VAlAsO [P4/nmm, no. 129] by r2SCAN => reflectance (450 nm) 44 %, reflectance (550 nm) 51 %, reflectance (633 nm) 44 %, reflectance (650 nm) 43 %
copper niobium sulfide (CuNb₄S₈) [P6₃/mmc, no. 194] by r2SCAN => reflectance (450 nm) 39 %, reflectance (550 nm) 33 %, reflectance (633 nm) 29 %, reflectance (650 nm) 28 %
Sr-Ir-In-Sn compound Sr₂Ir₂In₃Sn [Cm, no. 8] by r2SCAN => reflectance (450 nm) 45 %, reflectance (550 nm) 46 %, reflectance (633 nm) 53 %, reflectance (650 nm) 55 %
SrPtBi2 [Cmcm] by r2SCAN+rVV10 => reflectance (450 nm) 43 %, reflectance (550 nm) 45 %, reflectance (633 nm) 49 %, reflectance (650 nm) 50 %
In-Ga-Bi compound In₈Ga₂Bi [C2/m, no. 12] by r2SCAN => reflectance (450 nm) 85 %, reflectance (550 nm) 85 %, reflectance (633 nm) 85 %, reflectance (650 nm) 85 %
lanthanum iridium copper germanide (La₂Ir₄CuGe₃) [P4̄m2, no. 115] by r2SCAN => reflectance (450 nm) 48 %, reflectance (550 nm) 52 %, reflectance (633 nm) 55 %, reflectance (650 nm) 55 %
Hf-Ta-Mn-Ru compound HfTaMnRu [P4mm, no. 99] by r2SCAN => reflectance (450 nm) 57 %, reflectance (550 nm) 54 %, reflectance (633 nm) 54 %, reflectance (650 nm) 54 %
barium germanide (Ba₂Ge₃) [Cmcm, no. 63] by r2SCAN => reflectance (450 nm) 42 %, reflectance (550 nm) 37 %, reflectance (633 nm) 35 %, reflectance (650 nm) 35 %
SrYbCd2Bi4 [I4mm] by r2SCAN+rVV10 => reflectance (450 nm) 56 %, reflectance (550 nm) 48 %, reflectance (633 nm) 45 %, reflectance (650 nm) 45 %
barium tin fluoride (Ba₄Sn₂F) [I4/mmm, no. 139] by r2SCAN => reflectance (450 nm) 32 %, reflectance (550 nm) 34 %, reflectance (633 nm) 39 %, reflectance (650 nm) 39 %
B11 TiAg [P4/nmm] by r2SCAN => reflectance (450 nm) 47 %, reflectance (550 nm) 63 %, reflectance (633 nm) 65 %, reflectance (650 nm) 65 %
tantalum technetium silicide (TaTcSi) [P6̄2m, no. 189] by r2SCAN => reflectance (450 nm) 52 %, reflectance (550 nm) 54 %, reflectance (633 nm) 51 %, reflectance (650 nm) 50 %
Sc3ZrP3 [P213] by r2SCAN => reflectance (450 nm) 35 %, reflectance (550 nm) 40 %, reflectance (633 nm) 48 %, reflectance (650 nm) 49 %
Mg-Cu-Zn compound Mg₃CuZn₂ [Cmmm, no. 65] by r2SCAN => reflectance (450 nm) 82 %, reflectance (550 nm) 86 %, reflectance (633 nm) 88 %, reflectance (650 nm) 88 %
scandium cobalt germanide (ScCo₃Ge₂) [P6/mmm, no. 191] by r2SCAN => reflectance (450 nm) 45 %, reflectance (550 nm) 54 %, reflectance (633 nm) 57 %, reflectance (650 nm) 57 %
ordered PdSn₀.₂₅Ge₀.₇₅ [Pm, no. 6] by r2SCAN => reflectance (450 nm) 56 %, reflectance (550 nm) 58 %, reflectance (633 nm) 57 %, reflectance (650 nm) 57 %
Mn-Pd-In compound MnPd₄In₃ [P4/mmm, no. 123] by r2SCAN => reflectance (450 nm) 46 %, reflectance (550 nm) 42 %, reflectance (633 nm) 47 %, reflectance (650 nm) 51 %
tantalum nickel arsenide (TaNiAs₂) [Pnma, no. 62] by r2SCAN => reflectance (450 nm) 45 %, reflectance (550 nm) 46 %, reflectance (633 nm) 49 %, reflectance (650 nm) 50 %
Y₆In₂ON [Fm3̄m, no. 225] by r2SCAN => reflectance (450 nm) 56 %, reflectance (550 nm) 54 %, reflectance (633 nm) 61 %, reflectance (650 nm) 60 %
Ca-Ga-Sn compound Ca₂GaSn [Amm2, no. 38] by r2SCAN => reflectance (450 nm) 47 %, reflectance (550 nm) 42 %, reflectance (633 nm) 51 %, reflectance (650 nm) 51 %
ScRhAl [Imma] by r2SCAN => reflectance (450 nm) 49 %, reflectance (550 nm) 49 %, reflectance (633 nm) 55 %, reflectance (650 nm) 55 %
Sc4AlC2Bi [P-6m2] by r2SCAN => reflectance (450 nm) 40 %, reflectance (550 nm) 48 %, reflectance (633 nm) 49 %, reflectance (650 nm) 50 %
Au-Sn compound Au₃Sn₄ [C2/m, no. 12] by r2SCAN => reflectance (450 nm) 73 %, reflectance (550 nm) 73 %, reflectance (633 nm) 76 %, reflectance (650 nm) 76 %
Sr-Mg-Pt compound SrMg₃Pt₂ [C2/m, no. 12] by r2SCAN => reflectance (450 nm) 50 %, reflectance (550 nm) 66 %, reflectance (633 nm) 67 %, reflectance (650 nm) 67 %
cobalt gold selenide (CoAuSe₂) [R3̄m, no. 166] by r2SCAN => reflectance (450 nm) 37 %, reflectance (550 nm) 46 %, reflectance (633 nm) 45 %, reflectance (650 nm) 45 %
ordered LaIn₁.₅Ga₀.₅ [Pmm2, no. 25] by r2SCAN => reflectance (450 nm) 48 %, reflectance (550 nm) 43 %, reflectance (633 nm) 47 %, reflectance (650 nm) 47 %
lithium niobium oxide (LiNb₈O₁₀) [I4₁/amd, no. 141] by r2SCAN => reflectance (450 nm) 37 %, reflectance (550 nm) 33 %, reflectance (633 nm) 29 %, reflectance (650 nm) 28 %
La-Ni-Ga compound LaNi₂Ga₂ [I4/mmm, no. 139] by r2SCAN => reflectance (450 nm) 48 %, reflectance (550 nm) 44 %, reflectance (633 nm) 51 %, reflectance (650 nm) 53 %
V-Fe-In compound V₆FeIn [Pm3̄, no. 200] by r2SCAN => reflectance (450 nm) 58 %, reflectance (550 nm) 61 %, reflectance (633 nm) 65 %, reflectance (650 nm) 66 %
potassium copper sulfide (KCu₄S₃) [P4/mmm, no. 123] by r2SCAN => reflectance (450 nm) 17 %, reflectance (550 nm) 21 %, reflectance (633 nm) 15 %, reflectance (650 nm) 13 %
La-Ru-Ga compound LaRuGa₃ [Pm3̄m, no. 221] by r2SCAN => reflectance (450 nm) 50 %, reflectance (550 nm) 40 %, reflectance (633 nm) 42 %, reflectance (650 nm) 42 %
Y₃P₂Se [I4/mmm, no. 139] by r2SCAN => reflectance (450 nm) 30 %, reflectance (550 nm) 27 %, reflectance (633 nm) 24 %, reflectance (650 nm) 23 %